Simulation summary

Crystal, Space group, Case, Theory, Remark, Result, experiment
orthorhombic BCu2Se4Tl, No. 40, -, DFT (LDA), -, density of states within about 0.4 eV of the Fermi level 0.268 states/eV per atom, -
Mn2CoPt, P4/mmm, -, PET-OMat-S (machine-learned potential), -, bulk modulus 173 GPa, -
orthorhombic CrFeH, No. 51, -, SevenNet-l3i5 (machine-learned potential), -, shear modulus (Hill average) 59.15 GPa; Young's modulus (Hill average) 163.8 GPa; Poisson's ratio (Hill average) 0.385; longitudinal speed of sound in a polycrystal 6.467 km/s; transverse speed of sound in a polycrystal 2.797 km/s; elastic Debye temperature 471.0 K, -
cubic AsCs3F6, No. 225, -, DFT-r2SCAN, -, energy of formation -2.7 eV/atom, -
BaNb5O8, P4/m, -, DFT-HSE06, -, density of states within about 0.4 eV of the Fermi level 0.124 states/eV per atom, -
chromium(III) oxychloride, -, sheet, LDA (VWN)+U, -, theoretical band gap 1.6 eV, -
orthorhombic GeIr, No. 62, "[100], [001] shear strain component = +3.6%", DFT-r2SCAN, -, theoretical band gap 0.0 eV, "unstrained GeIr (B13, MnP type, Pnma): band gap 0 eV (a metal, no gap)"
chalcopyrite copper gallium sulfide, -, "uniaxially strained by -3% along [110], zero transverse strain", DFT-HSE06, -, mean distance to the nearest neighbour 2.275 Å; shortest distance from S to its first shell of neighbours 2.269 Å; longest distance from S to its first shell of neighbours 2.300 Å, -
monoclinic La8P4SSe2, No. 12, under uniaxial strain of -2.4% in the [010] direction, rev-vdW-DF2, -, density of states within about 0.4 eV of the Fermi level 0.522 states/eV per atom, -
BaCaMo2O8, I-4, -, SevenNet-l3i5 (machine-learned potential), without LO-TO splitting, top optical phonon 854 cm-1, -
CoCu15, P-6m2, -, DFT-r2SCAN, -, density 9.160 g/cm³; mean distance to the nearest neighbour 2.526 Å; lattice constant a 5.057 Å; lattice constant c 8.285 Å; mean distance from the Co site to its 12 nearest neighbours 2.533 Å, -
orthorhombic Fe5SiSn2, No. 65, under uniaxial strain of +1.5% in the [010] direction, PBEsol+DMFT, not the ground state, largest lasting moment of a d shell in the paramagnet 2.287 μB; largest instantaneous moment of a d shell 2.568 μB; mass enhancement of the quasiparticles 2.062, -
monoclinic MoPt2S12Ti2W, No. 5, lattice parameters set to Pt2Sn2MoWS12 values, r2SCAN+rVV10, -, density of states within about 0.4 eV of the Fermi level 0.281 states/eV per atom; spin polarisation near the Fermi level 1.95 %; largest spin moment on one atom 2.049 μB, -
monoclinic BiP3Si2Zn2, No. 5, -, M05, -, theoretical smallest direct gap 2.099 eV, -
monoclinic Al7Ti3, No. 12, ε_biax = -3.6% in the (001) plane, OFR2, -, density of states within about 0.2 eV of the Fermi level 0.457 states/eV per atom, -
hexagonal AlMnNb, No. 194, FM, DFT-PBEsol, -, density of states within about 0.4 eV of the Fermi level 0.750 states/eV per atom; spin polarisation near the Fermi level -24.68 %; largest spin moment on one atom 2.289 μB, -
L12 FePt3, -, ε_biax = -1.6% in the (001) plane, DFT (LDA), not the ground state, "orbital moment of the most magnetic element 0.113 μB; energy relative to the unstrained cell 8.367 meV/atom; mean in-plane stress, positive in tension -6.162 GPa", -
monoclinic MoP2Sb2W, No. 8, ε_biax = -2.4% in the (001) plane, DFT-r2SCAN, -, lattice constant a 11.75 Å; lattice constant b 3.207 Å; lattice constant c 5.547 Å; density 9.298 g/cm³; mean distance to the nearest neighbour 2.484 Å; shortest distance from W to its first shell of neighbours 2.463 Å, -
monoclinic BrCCa2INP, No. 6, -, DFT-HSE06, -, theoretical smallest direct gap 3.699 eV, -
Sr2Y2CuAgO8, Amm2, -, DFT-PBEsol, -, volume 13 Å³/atom, -
rhombohedral CdCsO6P3, No. 146, -, MACE-MPA-0 (machine-learned potential), -, lowest optical phonon at the zone centre (negative if imaginary) 64.13 cm⁻¹, -
rhombohedral Hg2Mg2SSe3, No. 160, under uniaxial strain of +0.75% in the [1-100] direction, DFT-PBEsol, -, "energy relative to the unstrained cell 0.187 meV/atom; uniaxial stress, positive in tension 0.309 GPa", -
tetragonal Fe2NaSb2, No. 139, "uniaxially strained by +1.6% along [100], zero transverse strain", DFT-PBEsol, -, mean distance to the nearest neighbour 2.708 Å; shortest distance from Fe to its first shell of neighbours 2.472 Å; longest distance from Fe to its first shell of neighbours 2.603 Å, -
tetragonal Mg2Pb2SSe3, No. 99, -, GLLB-SC, -, hole mass (harmonic mean over directions) 0.289 m_e, -